Computed values

Formula & Space group & System & experiment & Theory & Remark & Result \\
\hline
NiAs-type CrTe & P63/mmc & +2.25% shear strain between [11-20] and [0001] & unstrained CrTe (P63/mmc): saturation moment per atom 1.2 μB & r2SCAN meta-GGA & - & magnetic moment 2.0 μB/atom \\
rhombohedral aluminum carbide & - & - & - & DFT (PBE) & - & electron effective mass 0.35 m_e \\
rutile hafnium oxide & - & (001)-plane biaxial strain: -0.8% & unstrained HfO2 (phase not stated): band gap 5.6 eV & rSCAN & - & computed band gap 4.6 eV \\
B2 iron monoaluminide & - & (110)-plane biaxial strain: -2% & unstrained FeAl (Pm-3m): density 5.56 g/cm³ & DFT (PBEsol) & - & density 6.152 g/cm³; mean distance to the nearest neighbour 2.415 Å; shortest distance from Al to its first shell of neighbours 2.415 Å; longest distance from Al to its first shell of neighbours 2.466 Å \\
rhombohedral LaYScAlO$_6$ & R3 & (10-10)-plane biaxial strain: +2.4% & - & r2SCAN meta-GGA & - & volume 12 Å³/atom \\
tetragonal PdCu$_3$As$_2$ & P-4m2 & - & - & MACE-MPA-0 (machine-learned potential) & - & shear modulus (Hill average) 15.07 GPa; Young's modulus (Hill average) 43.21 GPa; elastic constant C11 133.9 GPa; elastic constant C12 90.50 GPa; elastic constant C13 92.93 GPa; elastic constant C33 164.6 GPa \\
4H-zinc sulfide & P6$_3$mc & starting from P63mc structure 2 & - & r2SCAN meta-GGA & - & energy relative to the wurtzite structure -1.35 meV/atom \\
Mo$_2$Te$_3$S & - & two-dimensional crystal & - & DFT (PBEsol) & without LO-TO splitting & highest zone-center phonon 379 cm-1 \\
cubic tin carbide & Fm-3m & - & - & DFT-LDA & - & density of states within about 0.2 eV of the Fermi level 0.422 states/eV per atom; mean Fermi velocity 6.400 10⁵ m/s; shear modulus (Hill average) 106.8 GPa; Young's modulus (Hill average) 260.2 GPa; elastic constant C11 262.6 GPa; elastic constant C12 99.80 GPa \\
luzonite Ga$_3$AlAs$_4$ & - & at 6 GPa & - & r2SCAN meta-GGA & - & static dielectric constant 12 \\
monoclinic SrHfRu$_4$Si$_4$ & C2/m & (010)-plane biaxial strain: -1.6% & - & DFT (PBEsol) & - & longest distance from Hf to its first shell of neighbours 3.440 Å; strain normal to the (010) plane 1.461 % \\
trigonal PbCd$_2$Te$_3$ & P3m1 & - & - & PET-OMat-S (machine-learned potential) & - & elastic constant C11 36.60 GPa; elastic constant C12 26.06 GPa; elastic constant C13 21.04 GPa; elastic constant C33 49.41 GPa; elastic constant C44 -9.31 GPa \\